Compound  System  Functional  Remark  Intrinsic-atomic-orbital (IAO) charge of O (ground state) [e]
amorphous HfO2 on amorphous InGa3Zn2O8  O atom (bonded to 2 Ga at 1.86 to 1.93 Å and 1 Hf at 2.09 Å; 2.9 Å from the defect's centre; 0.7 Å into the amorphous InGa3Zn2O8 from the interface) at a Ga vacancy with added 2 H (charge -1; 2.9 Å into the amorphous InGa3Zn2O8 from the interface) in a stack  HSE06 hybrid DFT  one small model of the interface; includes a wider rearrangement of the stack  -0.80
SiO2/Si(001) stack  O atom (bonded to 2 Si at 1.62 to 1.64 Å with an angle of 167°; 3.8 Å from the defect's centre; 1.1 Å into the amorphous SiO2 from the interface) at a Si dangling bond (backed by three Si, a model of the Pb1 centre) with added Br (charge 0; at the interface) in a stack  HSE06 hybrid DFT  one small model of the interface  -0.90
SiO2/4H-SiC(11-20)  O atom (bonded to 1 C at 1.34 Å and 1 Si at 1.73 Å with an angle of 117°; 1.4 Å from the defect's centre; 0.3 Å into the amorphous SiO2 from the interface) at a Si vacancy (charge +2; 0.7 Å into the 4H-SiC from the interface) in a stack  HSE06 hybrid DFT  one small model of the interface; includes a wider rearrangement of the stack; atoms move off their sites  -0.55
SiO2 over Si3N4  O atom (bonded to 1 Si at 1.62 Å and 1 As at 1.90 Å with an angle of 119°; bonded to the added As; 0.8 Å into the amorphous Si3N4 from the interface) at a Si dangling bond (backed by two N and one O) with As in place of the Si (charge -2; at the interface) in a stack  HSE06 hybrid DFT  one small model of the interface  -0.89
amorphous HfO2/amorphous SiO2 heterostructure  O atom (bonded to 1 O at 1.45 Å and 3 Hf at 2.19 to 2.27 Å; bonded to the added O; 3.0 Å into the amorphous HfO2 from the interface) at interstitial O (charge 0; 3.4 Å into the amorphous HfO2 from the interface) in a stack  HSE06 hybrid DFT  one small model of the interface  -0.41
cation-terminated In0.5Ga0.5As(001)/Al2O3 heterostructure  added O atom (bonded to 1 H at 0.96 Å and 1 Ga at 1.83 Å with an angle of 110°; 0.3 Å into the amorphous Al2O3 from the interface) at a Ga dangling bond (backed by two As and one O) with added OH (charge 0; 0.2 Å into the amorphous Al2O3 from the interface) in a stack  HSE06 hybrid DFT  one small model of the interface; the alloy is an ordered stand-in  -0.79
(100)-oriented orthorhombic Hf0.5Zr0.5O2 on amorphous SiO2  O atom (bonded to 1 Si at 1.58 Å and 1 Hf at 2.07 Å with an angle of 97°; 4.7 Å from the defect's centre; 0.5 Å into the amorphous SiO2 from the interface) at an O vacancy (charge 0; 3.0 Å into the orthorhombic Hf0.5Zr0.5O2 from the interface) in a stack  HSE06 hybrid DFT  one small model of the interface; the alloy is an ordered stand-in  -0.88
SiO2 on Si0.75Ge0.25(110) strained to Si  O atom (bonded to 1 B at 1.36 Å and 1 Si at 1.63 Å with an angle of 141°; bonded to the added B; 1.7 Å into the amorphous SiO2 from the interface) at a Si dangling bond (backed by two O and one Si) with B in place of the Si (charge 0; 1.1 Å into the amorphous SiO2 from the interface) in a stack  HSE06 hybrid DFT  one small model of the interface  -0.67